Computed values

Within r2SCAN, an O atom (bonded to 2 Ga and 2 Zn; 2.34 Å from the defect) at an O vacancy (charge 0; the missing O was bonded to 1 Ga and 2 Zn; nearest metals Ga at 1.4 Å, Zn at 1.8 Å, Zn at 1.9 Å, Ga at 2.9 Å and Ga at 3.0 Å) in amorphous InGaZnO4 (cooled at 3 K/ps) (remark: such values missed their lab check; a learned potential made the glass; the sign means little, as η is near 1) is found to have a C_Q (e²qQ/h) of ¹⁷O of 3.18 MHz and an EFG tensor asymmetry of 0.91.